Calculated properties

compound & space group & case & method & result \\
\hline
TaMo5N6 & P3m1 & - & r2SCAN & density of states within about 0.4 eV of the Fermi level 0.680 states/eV per atom \\
TaCuAl2 & I4/mmm & lattice parameters set to TaTiAl2 values & PBEsol & density of states within about 0.2 eV of the Fermi level 1.201 states/eV per atom; mean Fermi velocity 2.618 10⁵ m/s \\